Calculated properties

Compound, Space group, Theory, Modulus of elasticity in tension [GPa]
RaLaFe2O5, P4/mmm, r2SCAN meta-GGA, 188